DFT results

r²SCAN gives Ag2Hf(PO4)2 in P-3, #147 a distance to the next valence band of 0.00 eV.
r²SCAN gives TbDy(PO4)2 in I-4m2, #119 a distance to the next valence band of 0.04 eV.
r2SCAN+rVV10 predicts that ZnGaAlTe2Se2 in P1, #1 has a distance to the next valence band of 0.15 eV.
r²SCAN predicts that LuAlO3 (lutetium orthoaluminate) in P63/mmc, #194 has a distance to the next valence band of 0.44 eV.
r2SCAN+rVV10 gives BaTeSe in Cc, #9 a distance to the next valence band of 0.22 eV.
r2SCAN+rVV10 predicts that Rb6O(AsO4)Cl in F-43m, #216 has a distance to the next valence band of 0.00 eV.
r²SCAN predicts that BiHfNbO6 (bismuth hafnium niobium oxide) in P42nm, #102 has a distance to the next valence band of 0.13 eV.
r²SCAN predicts that Lu2TiO5 (lutetium titanium oxide) in Pnma, #62 has a distance to the next valence band of 0.00 eV.
r²SCAN predicts that CsPbAsO4 in P21/m, #11 has a distance to the next valence band of 0.02 eV.
r2SCAN+rVV10 gives Rb2KScBr6 (rubidium potassium scandium bromide) in C2/m, #12 a distance to the next valence band of 0.01 eV.
r²SCAN predicts that Fr2ZrTe3O12 in R-3m has a distance to the next valence band of 0.00 eV.
r2SCAN+rVV10 gives SrPdTe in I41md a distance to the next valence band of 1.09 eV.
r²SCAN gives CdHf2TeO8 in Cmmm, #65 a distance to the next valence band of 0.33 eV.
r²SCAN predicts that CaSbF5 in Cc, #9 has a distance to the next valence band of 0.14 eV.
r²SCAN predicts that K2CdPb in Cmcm has a distance to the next valence band of 0.40 eV.
r²SCAN predicts that Fr2AgBiF6 (francium silver bismuth fluoride) in Fm-3m, #225 has a distance to the next valence band of 0.50 eV.
r²SCAN gives PbCeTeO6 in P-31c a distance to the next valence band of 0.81 eV.
r2SCAN+rVV10 gives Na2(OH)F in P21/m, #11 a distance to the next valence band of 0.03 eV.
r2SCAN+rVV10 predicts that BaAgP (barium silver phosphide) in P-6m2, #187 has a distance to the next valence band of 0.00 eV.
r²SCAN gives AgNb(PO4)2 in C2/m a distance to the next valence band of 0.44 eV.
r²SCAN predicts that Cd3(AsO4)2 (cadmium orthoarsenate) in P-1, #2 has a distance to the next valence band of 0.13 eV.
r2SCAN+rVV10 predicts that C12H9BrClN3O4 in P-1, #2 has a distance to the next valence band of 0.00 eV.
r2SCAN+rVV10 predicts that NbF5 (niobium(V) fluoride) in Pmc21, #26 has a distance to the next valence band of 0.00 eV.
r²SCAN predicts that phenakite-type LiGaSiO4 has a distance to the next valence band of 0.01 eV.